Computed values

formula; symmetry; case; method; remark; formation enthalpy [eV]; experiment
HoPd2Ge2; I4/mmm, tetragonal; neutral palladium vacancy (VPd), Pd-rich growth conditions; r²SCAN; -; 1.2; -
Mo3Te4; R-3; neutral Mo vacancy, Mo-rich; r²SCAN; -; 2.2; -
BaNd2Mn2O7; I4/mmm, tetragonal; neutral neodymium vacancy (VNd), Nd-rich growth conditions; r2SCAN+U; -; 7.0; -
Sm4N2S3; C2/m; neutral Sm vacancy, site 4i at 0.44 0 0.14, Sm-rich; r²SCAN; -; 8.0; -
Bi2WO6; Pca21; neutral Bi vacancy, site 4a at 0.02 0.58 0.49, Bi-rich; r²SCAN; -; 6.4; -
InSbSe2; R-3m; neutral Se vacancy, Se-rich; r2SCAN+rVV10; ends as Sb on Se's site beside a vacancy of Sb; 0.5; -
BaCu2O2; I41/amd; neutral Ba vacancy, Ba-rich; r²SCAN; -; 5.3; -
gillespite-type SrCrSi4O10; -; neutral silicon vacancy (VSi), Si-rich growth conditions; r2SCAN+U; -; 9.6; -
gamma-Y2Si2O7; -; neutral yttrium vacancy (VY), Y-rich growth conditions; r²SCAN; -; 15.8; -
Ti5Ga4; P63/mcm; neutral Ga vacancy, site 2b at 0 0 0, Ga-rich; r²SCAN; -; 1.1; -
CaPtSi; P2_1/c, monoclinic; neutral silicon vacancy (VSi), Si-rich growth conditions; r²SCAN; -; 2.4; -
Ca2Ir3Al9; Cmcm; neutral Ir vacancy, site 4a at 0 0 0, Ir-rich; r²SCAN; -; 4.3; -
AgInS2; Pna2_1, orthorhombic; neutral silver vacancy (VAg), Ag-rich growth conditions; r²SCAN; -; 1.2; -
Ca3Si9B36C; R3m, rhombohedral; neutral carbon vacancy (VC), C-rich growth conditions; r²SCAN; -; 4.5; -
Ba7Ir6O19; C2/m; neutral Ba vacancy, site 4i at 0.07 0 0.66, Ba-rich; r²SCAN; -; 6.4; -
Gd7YO12; I2_12_12_1, orthorhombic; neutral yttrium vacancy (VY), Y-rich growth conditions; r²SCAN; -; 13.6; -
LaTa3O9; P2_1/m, monoclinic; neutral oxygen vacancy (VO), in the oxygen-rich limit, 2e position at fractional coordinates 0.08, 0.25, 0.99; r²SCAN; -; 6.0; -
Ga2Ti7O6; C2/m, monoclinic; neutral gallium vacancy (VGa), Ga-rich growth conditions; r²SCAN; -; 2.8; -
BiSb3S6; P2_1/m, monoclinic; neutral sulfur vacancy (VS), in the sulfur-rich limit, 2e position at fractional coordinates 0.78, 0.25, 0.78; r2SCAN+rVV10; -; 1.5; -
Ca3Al3SbSi2O14; P321; neutral Ca vacancy, Ca-rich; r²SCAN; -; 10.9; -
Sc3MnGa3Ge2; P-62m, hexagonal; neutral germanium vacancy (VGe), Ge-rich growth conditions; r²SCAN; -; 1.7; -
Ti2Rh; I4/mmm, tetragonal; neutral titanium vacancy (VTi), Ti-rich growth conditions; r²SCAN; ends as Rh on Ti's site beside a vacancy of Rh; 2.9; -
BaMgSi; P4/nmm; neutral Ba vacancy, Ba-rich; r²SCAN; -; 2.5; -
Fe4CoAl2; R-3m; neutral Al vacancy, Al-rich; r²SCAN; ends as Co on Al's site beside a vacancy of Co; 2.1; -
Mn4GaGeC2; P-6m2, hexagonal; neutral germanium vacancy (VGe), Ge-rich growth conditions; r²SCAN; -; 0.8; -
C14H28Co3N6O20P4; P-1, triclinic; neutral nitrogen vacancy (VN), Wyckoff position 2i (0.04, 0.42, 0.65), N-rich limit; r2SCAN+rVV10; -; 2.2; -
TiCoAs; Pnma, orthorhombic; neutral titanium vacancy (VTi), Ti-rich growth conditions; r²SCAN; -; 2.5; -
Y2RuAu; P4/mmm, tetragonal; neutral gold vacancy (VAu), Au-rich growth conditions; r²SCAN; -; 1.7; -
Ba3MgNb2O9; P-3m1; neutral O vacancy, site 3e at 0.5 0 0, O-rich; r²SCAN; -; 6.5; -
1T-LiVS2; -; neutral lithium vacancy (Vac_Li), Li-rich growth conditions; r²SCAN; -; 2.5; -
Ba8ZrTi7O24; I4mm; neutral Ba vacancy, site 8c at 0.25 0.25 0.25, Ba-rich; r²SCAN; -; 9.1; -
A15 W; -; neutral vacancy (VW), 6c position, (x, y, z) = (0.25, 0, 0.5), tungsten-rich environment; r²SCAN; -; 3.8; W (bcc, Im-3m): vacancy formation energy = 3.6 eV (quenching)